{"formula": "monoclinic MoVPt2Te8", "sg": "P2", "xc": "PBEsol+DMFT", "maximum long-time d-shell magnetic moment in the paramagnetic phase [Bohr magnetons]": 1.083, "highest instantaneous on-site magnetic moment of the d electrons [Bohr magnetons]": 2.208, "quasiparticle mass renormalization": 1.756}
{"formula": "orthorhombic FeGa2", "sg": "Fddd", "case": "in the FeAl2 lattice", "xc": "PBEsol+DMFT", "maximum long-time d-shell magnetic moment in the paramagnetic phase [Bohr magnetons]": 0.163, "highest instantaneous on-site magnetic moment of the d electrons [Bohr magnetons]": 1.748}
{"formula": "Rh2Ni7", "sg": "Fmmm", "xc": "PBEsol+DMFT", "maximum long-time d-shell magnetic moment in the paramagnetic phase [Bohr magnetons]": 0.287, "highest instantaneous on-site magnetic moment of the d electrons [Bohr magnetons]": 1.247, "quasiparticle mass renormalization": 1.893}
{"formula": "hexagonal Zr3Ir2RhAl3", "sg": "P-62m", "xc": "PBEsol+DMFT", "maximum long-time d-shell magnetic moment in the paramagnetic phase [Bohr magnetons]": 0.035, "highest instantaneous on-site magnetic moment of the d electrons [Bohr magnetons]": 1.121, "quasiparticle mass renormalization": 1.011}
{"formula": "orthorhombic SrFeRhAs2", "sg": "F222", "case": "ordered, space group I-4m2", "xc": "PBEsol+DMFT", "maximum long-time d-shell magnetic moment in the paramagnetic phase [Bohr magnetons]": 0.472, "highest instantaneous on-site magnetic moment of the d electrons [Bohr magnetons]": 1.868, "quasiparticle mass renormalization": 1.361}
{"formula": "InCdTiCl6", "sg": "P312", "xc": "PBEsol+DMFT", "maximum long-time d-shell magnetic moment in the paramagnetic phase [Bohr magnetons]": 0.990, "highest instantaneous on-site magnetic moment of the d electrons [Bohr magnetons]": 1.397}
{"formula": "rhombohedral Ni3InSnS2", "sg": "R-3m", "case": "+1.5% biaxial (0001) strain at constant perpendicular cell length", "xc": "PBEsol+DMFT", "maximum long-time d-shell magnetic moment in the paramagnetic phase [Bohr magnetons]": 0.062, "highest instantaneous on-site magnetic moment of the d electrons [Bohr magnetons]": 0.985, "quasiparticle mass renormalization": 1.231}
{"formula": "orthorhombic Cr3Au5", "sg": "Cmmm", "case": "at 4 GPa", "xc": "PBEsol+DMFT", "remark": "not the ground state", "maximum long-time d-shell magnetic moment in the paramagnetic phase [Bohr magnetons]": 4.383, "highest instantaneous on-site magnetic moment of the d electrons [Bohr magnetons]": 4.460}
{"formula": "tetragonal V2Fe3Al", "sg": "P4/mmm", "xc": "PBEsol+DMFT", "maximum long-time d-shell magnetic moment in the paramagnetic phase [Bohr magnetons]": 0.686, "highest instantaneous on-site magnetic moment of the d electrons [Bohr magnetons]": 1.828, "quasiparticle mass renormalization": 1.658}
{"formula": "L12 TaCo3", "sg": "Pm-3m", "case": "+1.5% axial strain in the [111] direction", "xc": "PBEsol+DMFT", "maximum long-time d-shell magnetic moment in the paramagnetic phase [Bohr magnetons]": 0.227, "highest instantaneous on-site magnetic moment of the d electrons [Bohr magnetons]": 1.442, "quasiparticle mass renormalization": 1.494}
{"formula": "orthorhombic MoIr2Co", "sg": "Cmcm", "xc": "PBEsol+DMFT", "maximum long-time d-shell magnetic moment in the paramagnetic phase [Bohr magnetons]": 0.276, "highest instantaneous on-site magnetic moment of the d electrons [Bohr magnetons]": 1.757, "quasiparticle mass renormalization": 1.249}
{"formula": "tetragonal Ta2Co3Al3", "sg": "P4mm", "xc": "PBEsol+DMFT", "maximum long-time d-shell magnetic moment in the paramagnetic phase [Bohr magnetons]": 0.207, "highest instantaneous on-site magnetic moment of the d electrons [Bohr magnetons]": 1.455, "quasiparticle mass renormalization": 1.301}